DFT results

InP [F-43m], in compression along [110], other stresses relaxed by r2SCAN meta-GGA (remark: past the first instability in r2SCAN) => lowest elastic wave modulus when strained 14% in compression -2.4 GPa, lowest elastic wave modulus when strained 16% in compression -6.8 GPa, lowest elastic wave modulus when strained 18% in compression -10.9 GPa
ruthenium aluminide (RuAl) [Pm-3m], shear plane (123), shear direction [11-1], remaining stresses zero by r2SCAN meta-GGA (remark: run without spin, though a magnetic state lies lower at the highest stress) => stiffness of the softest long-wavelength acoustic mode at a shear strain of 14% 68.9 GPa, stiffness of the softest long-wavelength acoustic mode at a shear strain of 17.5% 53.7 GPa
iridium (Ir) [Fm-3m], under [221] uniaxial tensile stress by r2SCAN meta-GGA (remark: past the first instability in r2SCAN) => smallest Christoffel matrix eigenvalue ρv² over all directions at 7.5% tensile strain 70.4 GPa, smallest Christoffel matrix eigenvalue ρv² over all directions at 8.8% tensile strain 37.2 GPa
TiN [Fm-3m], in shear on (111) along [-1-12], other stresses relaxed by r2SCAN meta-GGA => stiffness of the softest long-wavelength acoustic mode at a shear strain of 14% 108.0 GPa
copper (Cu) [Fm-3m], (111)[11-2] shear with a fixed superimposed hydrostatic pressure of 4 GPa, other stresses relaxed to their hydrostatic values, stress and strain in excess of the hydrostatic preload by r2SCAN meta-GGA => stiffness of the softest long-wavelength acoustic mode at a shear strain of 10.5% 14.1 GPa